Task: estimate the PBEsol result for a neutral Pt vacancy (V$_{\mathrm{Pt}}$) in a sheet of Ge$_{2}$PtS$_{2}$Te$_{2}$ (35-atom cell).
Answer: ionisation energy 5.78 eV

Q: What does HISS give for a sheet of Mg2SeI2?
A: The ionisation energy is 7.16 eV.

Task: estimate the BEEF-vdW result for the (0 1 0) face of Hg$_{2}$Zn$_{3}$S$_{4}$Se [Cm, No. 8] (7.9 Å film).
Answer: ionisation energy 6.11 eV

Q: What does r2SCAN give for a two-dimensional structure of PtSSe [P$\bar{3}$m1, No. 164] (4 layers)?
A: The ionisation energy is 4.58 eV.

Q: What does SCAN+rVV10 give for a two-dimensional structure of Sb$_{2}$Te$_{3}$ [P$\bar{3}$m1, No. 164] (3 layers)?
A: The ionisation energy is 4.82 eV.

Q: What does vdW-DF3-opt1 give for a (010) thin film of MgHgS$_{2}$ (about 9 Å thick (on the ordered crystal's own axes))?
A: The ionisation energy is 5.93 eV.

Q: What does r2SCAN give for the (100) surface of FrCuO [Cmcm] (15.2 Å film)?
A: The ionisation energy is 2.21 eV.

Q: What does rVV10 give for a two-dimensional structure of NiC$_{4}$N$_{2}$H$_{8}$O$_{4}$ [C2/m, No. 12] (2 layers)?
A: The ionisation energy is 5.03 eV.

Task: estimate the r2SCAN result for the (1 1 0) face of Al$_{4}$CO$_{4}$ [Cmc2$_{1}$, No. 36] (9.6 Å film).
Answer: ionisation energy 4.13 eV

Task: estimate the HISS result for a neutral Ge vacancy (V$_{\mathrm{Ge}}$) in a sheet of Ge$_{6}$SnSe$_{8}$ (30-atom cell).
Answer: ionisation energy 6.00 eV

Task: estimate the HISS result for a two-dimensional structure of InSiTe$_{3}$ [C2/m, No. 12] (2 layers).
Answer: ionisation energy 5.89 eV

Task: estimate the LAK result for the (11$\bar{2}$0) face of SrPb$_{2}$Te$_{3}$ [P$\bar{3}$m1, No. 164] (11.5 Å film).
Answer: ionisation energy 4.50 eV

Task: estimate the r2SCAN+D3(BJ) result for a sheet of Hf3Zr2S2Se8 [Cm] (2 layers).
Answer: ionisation energy 6.00 eV

Task: estimate the rVV10 result for a two-dimensional structure of CaSn$_{2}$Br$_{6}$ [C2/m, No. 12] (1 layer).
Answer: ionisation energy 6.66 eV

Task: estimate the vdW-DF3-opt1 result for the (010) surface of SrCaO4 [C2/m] (9.5 Å film).
Answer: ionisation energy 3.81 eV

Q: What does PBEsol give for the (1 0 0) face of In$_{5}$P$_{3}$As$_{2}$ [C2, No. 5] (9.4 Å film)?
A: The ionisation energy is 4.75 eV.

Q: What does PBEsol give for the (100) surface of RbTl2F7 [Cmmm] (6.9 Å film)?
A: The ionisation energy is 8.60 eV.

Task: estimate the HSE06 result for the (1 0 0) face of In$_{2}$AlN$_{3}$ [I$\bar{4}$m2, No. 119] (5.1 Å film).
Answer: ionisation energy 5.56 eV

Task: estimate the PBEsol result for the (1 0 0) face of Cd$_{2}$SeTe [P4/nmm, No. 129] (8.3 Å film).
Answer: ionisation energy 4.72 eV

Q: What does LDA give for the (010) surface of CsTl4I5 [Immm] (10.6 Å film)?
A: The ionisation energy is 5.39 eV.

Task: estimate the HSE12 result for the (11$\bar{2}$0) face of In$_{4}$AlAs$_{3}$Sb$_{2}$ [R3m, No. 160] (6.5 Å film) (remark: doubtful: this k-mesh is coarse for a metal).
Answer: ionisation energy 5.35 eV

Task: estimate the HSE06 result for the (0 0 1) face of CaZnO$_{2}$ [Pnma, No. 62] (16.0 Å film).
Answer: ionisation energy 6.95 eV

Q: What does HSE06 give for the (11-20) surface of InGa2AlO6 [R-3] (7.8 Å film)?
A: The ionisation energy is 8.30 eV.

Q: What does PBEsol give for the (010) surface of Cd2HgSe2Te [Imm2] (11.1 Å film)?
A: The ionisation energy is 5.27 eV.